Calculated properties

Compound & Symmetry & System & Theory & Remark & Result \\
\hline
RuTi & Pm$\bar{3}$m, cubic & Ni diffusion by exchange with a vacancy, Ti-substitutional, in a pair with V_Ti, rich limits at Δμ$_{i}$ = 0 or zero vacancy formation energy, whichever is reached first, without other compounds & DFT-r2SCAN & this method missed its lab check; an upper bound; diffusion in real samples may be far faster & Ru-rich activation energy for diffusion via equilibrium vacancies 5.00 eV; Ti-rich activation energy for diffusion via equilibrium vacancies 6.70 eV \\
W$_{2}$C & P$\bar{3}$1m, trigonal & Y diffusion by exchange with a vacancy, W-substitutional, in a pair with V_W, rich limits at Δμ$_{i}$ = 0 or zero vacancy formation energy, whichever is reached first, without other compounds & optB86b-vdW on r2SCAN geometries & the same calculation in r2SCAN missed its lab check; diffusion in real samples may be far faster & W-rich activation energy for diffusion via equilibrium vacancies 4.58 eV; C-rich activation energy for diffusion via equilibrium vacancies 4.50 eV \\
Ti & P63/mmc & Sb migration by the vacancy mechanism, on Ti's site, paired with a vacancy of Ti & optB86b-vdW on r2SCAN geometries & the same calculation in r2SCAN missed its lab check on differences between solutes & activation energy for diffusion including vacancy formation, thermal equilibrium vacancies 2.57 eV; E$_{a}$ for diffusion at constant c$_{v}$ 0.39 eV \\
Mo & Im$\bar{3}$m, cubic & Be diffusion by exchange with a vacancy, on the Mo sublattice, in a pair with one Mo vacancy & RPBE on r2SCAN geometries & the same calculation in r2SCAN missed its lab check on differences between solutes & activation energy for diffusion including vacancy formation, thermal equilibrium vacancies 3.95 eV; E$_{a}$ for diffusion at constant c$_{v}$ 1.16 eV \\
TiSi$_{2}$ & Cmcm, orthorhombic & Re diffusion by exchange with a vacancy, Ti-site substitution plus Ti vacancy, a < c < b cell convention, element-rich limits at the elemental phases or spontaneous vacancy onset, ignoring other compounds & PBEsol on r2SCAN geometries & the same calculation in r2SCAN missed its lab check; an upper bound; diffusion in real samples may be far faster & Ti-rich activation energy for diffusion via equilibrium vacancies 7.34 eV; Si-rich activation energy for diffusion via equilibrium vacancies 5.32 eV \\
ScAl & Pm$\bar{3}$m, cubic & Pd diffusion by exchange with a vacancy, Al-substitutional, in a pair with V_Al, rich limits at Δμ$_{i}$ = 0 or zero vacancy formation energy, whichever is reached first, without other compounds & DFT-r2SCAN & this method missed its lab check; the whole cell distorts, so it may depend on the cell's size; an upper bound; diffusion in real samples may be far faster & Sc-rich activation energy for diffusion via equilibrium vacancies 3.03 eV; Al-rich activation energy for diffusion via equilibrium vacancies 4.01 eV \\
Nb$_{2}$N & P$\bar{3}$1m, trigonal & Na diffusion by exchange with a vacancy, Nb-substitutional, in a pair with V_Nb, rich limits at Δμ$_{i}$ = 0 or zero vacancy formation energy, whichever is reached first, without other compounds & DFT-r2SCAN & this method missed its lab check; diffusion in real samples may be far faster & Nb-rich activation energy for diffusion via equilibrium vacancies 6.18 eV; N-rich activation energy for diffusion via equilibrium vacancies 4.60 eV \\